Computed values

ScZr2Ru3 (P4/mmm) | r2SCAN meta-GGA | intensity reflection coefficient at 450 nm 46 % | intensity reflection coefficient at 550 nm 47 % | intensity reflection coefficient at 633 nm 54 % | intensity reflection coefficient at 650 nm 55 %
Al4Ga5Zn2 (P-1, no. 2) | r2SCAN meta-GGA | Zn–Zn nearest-neighbor distance 2.69 Å | nearest-neighbour Ga–Al distance 2.79 Å | Ga–Ga nearest-neighbor distance 2.83 Å